First-principles data

At the HSE06 ΔSCF on r²SCAN+rVV10 geometries level, an F atom (bonded to C, and to Hf of the surface; one of 2 alike) of intact adsorbed CHF3 on bare m-HfO₂(001) surface (θ = 0.95 nm⁻²) (remark: not checked against measurements; the surface is metastable, as it has a lower form; a bond of the surface opens) shows an EB(F 1s) − EB(F 1s, F bonded to C in CHF₃ gas) of 0.35 eV.

At the r2SCAN level, the O atom (of those within 4 Å) whose 1s level changes most at interstitial H (charge -1) in a-InGaO (In:Ga = 1:1) (remark: such values missed their lab check; a learned potential made the glass; some sites include a lasting rearrangement of the glass; most sites probably have a lower form) shows a mean abs(C_Q) of ¹⁷O over 32 sites of 4.12 MHz, a smallest absolute ¹⁷O quadrupole coupling constant C_Q among 32 sites of 1.66 MHz, a largest absolute ¹⁷O NQCC (C_Q) of 32 oxygen sites of 5.87 MHz, a 1σ width of the distribution of oxygen-17 quadrupolar coupling (C_Q) magnitudes over 32 sites of 1.16 MHz, a ¹⁷O quadrupole coupling constant magnitude C_Q averaged over the 3 sites where the ¹⁷O bonds to 3 Ga of 4.90 MHz and a mean magnitude of the ¹⁷O quadrupolar coupling constant C_Q over the 7 sites coordinated by 2 In and 1 Ga of 4.20 MHz.

According to r²SCAN ΔSCF, substitutional Ag on the Ga site (Ag_Ga) in β-gallium oxide (charge +2, on the Ga site with 6 O at 1.94 to 2.07 Å, atom: Ga with 4 O at 1.83 to 1.89 Å, 3.4 Å from the defect) (remark: such values missed their lab check, which had only other elements; less sure, as charge may have moved towards the hole) has a ΔEB(Ga 2p) relative to the same site in the perfect lattice of 0.68 eV, a Ga 2p binding energy minus its site-averaged value in the defect-free lattice of 0.72 eV and a core-hole screening component of the gallium 2p XPS chemical shift vs. the same crystallographic site in the defect-free crystal of -0.14 eV.

At the LDA on r²SCAN+rVV10 geometries level, a short-circuited Ru(0001)/ZrO₂(111)/Ru(0001) capacitor with a polar Pca2_1 film (6 cation planes thick, hcp Ru strained to fit the film, abrupt single-domain model, polarization counted from cubic fluorite, with 1/2 O removed and 1/2 N added for each outermost cation at its top interface, polarized away from the top interface) (remark: not checked against measurements) shows a normal component of the electric field within the film (negative if directed against the polarisation) of 1.8 MV/cm.